- Sn3Ge2Si3 [Cm]: DFT (LDA) mixing energy relative to Ge₅Si₃ and Sn₅Si₃ in the Cm structure 30.09 meV/atom